First-principles data

La4PdAg3 (space group Pmm2), +1.5% (001) biaxial strain by LDA (VWN) => density of states within about 0.2 eV of the Fermi level 1.008 states/eV per atom
Ti2RhAl5 (space group C2/m) by PBEsol => density of states within about 0.2 eV of the Fermi level 0.588 states/eV per atom, shear modulus (Hill average) 59.58 GPa, Young's modulus (Hill average) 154.6 GPa, Poisson's ratio (Hill average) 0.298, longitudinal speed of sound in a polycrystal 6.747 km/s, transverse speed of sound in a polycrystal 3.621 km/s
HfTi2Pt (space group Ama2) by PBEsol => density of states within about 0.2 eV of the Fermi level 1.205 states/eV per atom
VPt4Si5 (space group P3m1) by WC => density of states within about 0.2 eV of the Fermi level 0.393 states/eV per atom